Calculated properties

ruthenium(IV) oxide (RuO₂) (P4₂/mnm), rutile-type, [001] shear of (010) planes, otherwise stress-free / r2SCAN (remark: run without spin, though a magnetic state lies lower at the highest stress; past the peak, where the crystal may have given way; past the first instability in r2SCAN) / length of the most stretched Ru–O bond at 27.6% shear strain 2.099 angstrom